Computed values

At the LAK level, a (11-20) slab of GaAlP2 in R3m, No. 160 (5.8 Å thick layer) shows a CBM depth below vacuum of 4.91 eV. At the PW91 level, the (11-20) surface of Al2BAs3 in P3m1 (5.8 Å film) shows a CBM depth below vacuum of 4.26 eV.